First-principles data

When MoO2Cl2 adsorbed on a full inhibitor layer of 1-octanethiol (bound by OctSH → C8H17S* + ½ H2; 5.6 per nm²), less one molecule per cell, on pristine TiN(100) (surface cell area 1.78 nm², p = 10 Pa) is calculated with transition-state theory on r2SCAN+rVV10 (remark: not checked against measurements; the adsorbed precursor has a lower state, perhaps behind a barrier; the reference layer relaxed to a lower form; with estimated vibrations), the log10 of the equilibrium fractional coverage by the intact molecule, ignoring reactions (400 °C) is -10.1.
When tricarbonyl(1,3-cyclohexadiene)ruthenium adsorbed on a full inhibitor layer of butanethiol (bound by BuSH → C4H9S* + ½ H2; 6.1 per nm²) on bare Cu(111) (1.48 nm² cell, gas at 10 Pa) is calculated with transition-state theory on rev-vdW-DF2//r2SCAN+rVV10 (remark: not checked against measurements; with estimated vibrations), the log10 of the equilibrium fractional coverage by the intact molecule, ignoring reactions (250 °C) is -11.7.
When (cyclopentadienyl)trimethoxohafnium adsorbed on a full inhibitor layer of butanethiol (bound by BuSH + OH* → C4H9S* + H2O; 3.3 per nm²), less one molecule per cell, on a-HfO2 with a surface OH coverage of 6.7 per nm² (surface cell area 1.19 nm², p = 10 Pa) is calculated with transition-state theory on HSE06-D3(BJ)//r2SCAN+rVV10 (remark: not checked against measurements; one patch of a glass that a learned potential made; with estimated vibrations), the log10 of the equilibrium fractional coverage by the intact molecule, ignoring reactions (250 °C) is -3.1.
When Mo(CO)6 adsorbed on NH2-functionalized α-cristobalite SiO2(101) (4.9 groups nm⁻²) (surface cell area 1.63 nm², p = 10 Pa) is calculated with transition-state theory on optB88-vdW//r2SCAN+rVV10 (remark: not checked against measurements; the slab has a lower form; the surface is metastable, as it has a lower form), the log10 of the equilibrium fractional coverage by the intact molecule, ignoring reactions (250 °C) is -7.6.
When (cyclopentadienyl)tris(dimethylamido)hafnium adsorbed on a full inhibitor layer of butyl(dimethylamino)dimethylsilane (bound by SiMe2(nBu)(NMe2) → SiC8H20N* + ½ H2; 1.9 per nm²), less one molecule per cell, on bare Ru(0001) (1.57 nm² cell, gas at 10 Pa) is calculated with transition-state theory on optB88-vdW//r2SCAN+rVV10 (remark: not checked against measurements; with estimated vibrations), the log10 of the equilibrium fractional coverage by the intact molecule, ignoring reactions (250 °C) is -2.0.
When tetrakis(dimethylamido)hafnium adsorbed on a full inhibitor layer of (dimethylamino)trimethylsilane (bound by SiMe3(NMe2) + H* → SiC3H9* + C2H7N; 2.5 per nm²) on amorphous Si2N2O functionalized with NH2 at 1.7/nm², OH at 3.4/nm² and NH at 3.4/nm² (surface cell area 1.18 nm², p = 10 Pa) is calculated with transition-state theory on optB88-vdW//r2SCAN+rVV10 (remark: not checked against measurements; one patch of a glass that a learned potential made; the slab has a lower form; with estimated vibrations), the log10 of the equilibrium fractional coverage by the intact molecule, ignoring reactions (250 °C) is -7.1.
When tricarbonyl(2,3-dimethylbutadiene)ruthenium adsorbed on SiC (4H polytype, (0001) surface, one H bound to each top Si) (surface cell area 0.98 nm², p = 10 Pa) is calculated with transition-state theory on ωB97M-V//r2SCAN+rVV10 (remark: not checked against measurements; on the hexagonally stacked one of this polytype's two terraces), the log10 of the equilibrium fractional coverage by the intact molecule, ignoring reactions (250 °C) is -9.2.
We ran transition-state theory on optB88-vdW//r2SCAN+rVV10 on tris(cyclopentadienyl)lanthanum adsorbed on a full inhibitor layer of aniline (bound by aniline → C6H6N* + ½ H2; 2.7 per nm²) on bare W(110) (1.48 nm² cell, gas at 10 Pa) (remark: not checked against measurements; with estimated vibrations) and found that its log10 of the equilibrium fractional coverage by the intact molecule, ignoring reactions (250 °C) is -1.1.
When H2 adsorbed on product state of O-H* + Ru(cymene)(chd) → O-Ru(cymene)(chd·H)* on amorphous Ta2O5 with 4.7 OH per nm² (surface cell area 1.27 nm², p = 10 Pa) is calculated with transition-state theory on r2SCAN+rVV10 (remark: not checked against measurements; one patch of a glass that a learned potential made; the slab has a lower form), the log10 of the equilibrium fractional coverage by the intact molecule, ignoring reactions (250 °C) is -7.8.
When trimethylindium adsorbed on a full inhibitor layer of (dimethylamino)trimethylsilane (bound by SiMe3(NMe2) + H* → SiC3H9* + C2H7N; 2.7 per nm²), less one molecule per cell, on a-Al2O3 with a surface OH coverage of 7.2 per nm² (surface cell area 1.11 nm², p = 10 Pa) is calculated with transition-state theory on HSE06-D3(BJ)//r2SCAN+rVV10 (remark: not checked against measurements; one patch of a glass that a learned potential made; the slab has a lower form; with estimated vibrations), the log10 of the equilibrium fractional coverage by the intact molecule, ignoring reactions (250 °C) is -2.9.
We ran transition-state theory on optB88-vdW//r2SCAN+rVV10 on MoF6 adsorbed on a full inhibitor layer of acetylacetone (enol) (bound by Hacac → C5H7O2* + ½ H2; 3.3 per nm²) on pristine Mo(110) (surface cell area 1.54 nm², p = 10 Pa) (remark: not checked against measurements; each molecule is taken to wait as the bound ion; the adsorbed precursor is ionized, so this holds only at about one per cell; with estimated vibrations) and found that its log10 of the equilibrium fractional coverage by the intact molecule, ignoring reactions (400 °C) is -0.5.
When tetrakis(dimethylamido)hafnium adsorbed on a full inhibitor layer of pinacolborane (bound by HBpin + H* → BC6H12O2* + H2; 1.7 per nm²) on a-Si3N4 with an areal density of 4.3 per nm² for NH2 and 4.3 per nm² for NH (surface cell area 1.16 nm², p = 10 Pa) is calculated with transition-state theory on r2SCAN+rVV10 (remark: not checked against measurements; one patch of a glass that a learned potential made; the slab has a lower form; with estimated vibrations), the log10 of the equilibrium fractional coverage by the intact molecule, ignoring reactions (250 °C) is -7.8.
We ran transition-state theory on optB88-vdW//r2SCAN+rVV10 on HfCl4 adsorbed on a full inhibitor layer of butanethiol (bound by BuSH → C4H9S* + ½ H2; 5.7 per nm²) on pristine Ir(111) (surface cell area 1.59 nm², p = 10 Pa) (remark: not checked against measurements; with estimated vibrations) and found that its log10 of the equilibrium fractional coverage by the intact molecule, ignoring reactions (250 °C) is -9.7.
We ran transition-state theory on optB88-vdW//r2SCAN+rVV10 on H2O adsorbed on a full inhibitor layer of (dimethylamino)trimethylsilane (bound by SiMe3(NMe2) + H* → SiC3H9* + C2H7N; 2.8 per nm²) on wurtzite CoO(0001) with 5.7 bridging OH per nm² (a model of cobalt's native oxide) (1.40 nm² cell, gas at 10 Pa) (remark: r2SCAN+rVV10 missed its lab check on layers' densities and losses; includes a rearrangement of the surface; this method nearly closes the oxide's gap) and found that its log10 of the equilibrium fractional coverage by the intact molecule, ignoring reactions (250 °C) is -8.4.
We ran transition-state theory on optB88-vdW//r2SCAN+rVV10 on HfCl4 adsorbed on Si(100)-(2×1):NH2,H (one pair per dimer, NH2 confined to one side of the dimer row) (surface cell area 1.18 nm², p = 10 Pa) (remark: not checked against measurements) and found that its log10 of the equilibrium fractional coverage by the intact molecule, ignoring reactions (250 °C) is 0.0.